wurtzite GaN (space group P63mc), neutral N interstitial, 36-atom cell, Ga-rich | PBE | ΔE_f 5.60 eV
Al5Ni2 (space group No. 194), neutral Ni vacancy (V(Ni)) (9-fold site), Al-rich environment, 28 atoms per supercell | LDA (remark: doubtful: it includes the strain energy of another functional's geometry) | ΔE_f 0.77 eV
NbW2Si6 (space group C222), neutral W-on-Nb antisite, 36-atom cell, from the pure elements | PET-OMAD-S (machine-learned potential) | ΔE_f 0.78 eV
2H-MoTe2 (space group P63/mmc), neutral Te interstitial, 24-atom cell, Te-rich | LDA (remark: doubtful: it includes the strain energy of another functional's geometry) | ΔE_f 2.67 eV
Ga2InN3 (space group No. 156), neutral Ga vacancy (V(Ga)) (site 4 of 4), 36-atom supercell, referenced to the pure elements | MACE-MPA-0 (machine-learned potential) | ΔE_f 6.03 eV
L12 Pt3Zn (space group Pm-3m), neutral Zn-on-Pt antisite, 32-atom cell, Pt-rich | PBEsol | ΔE_f 0.75 eV
Mo4S4SeTe3 (space group P3m1), neutral Li interstitial, 36-atom cell, from the pure elements | PBE+D3(BJ) | ΔE_f -1.47 eV
WTa2C3 (space group No. 11), neutral W on the Ta site (W(Ta)) (site 2 of 2), 24-atom supercell, referenced to the pure elements | r2SCAN+SOC (remark: doubtful: it includes the strain energy of another functional's geometry) | ΔE_f 1.96 eV
MgZnO2 (space group R-3m), neutral Zn vacancy, under -1.5% of biaxial strain in the (0001) plane ({111} on the underlying cubic axes), 28-atom cell, from the pure elements | LDA (remark: doubtful: it includes the strain energy of another functional's geometry) | ΔE_f 5.14 eV
Cd4Hg2STe5 (space group P3m1), neutral Hg-on-Te antisite (site 4 of 5), 36-atom cell, from the pure elements | WC (remark: doubtful: it includes the strain energy of another functional's geometry) | ΔE_f 3.13 eV
Nb2CN (space group Pmm2), neutral Nb vacancy (next to 2 C and 4 N), 32-atom cell, from the pure elements | PET-OMat-S (machine-learned potential) | ΔE_f 4.79 eV
Al2AsSb (space group No. 8), neutral Sb vacancy (V(Sb)) (site 1 of 2), 32-atom supercell, referenced to the pure elements | SevenNet-l3i5+D3(BJ) (machine-learned potential) | ΔE_f 2.69 eV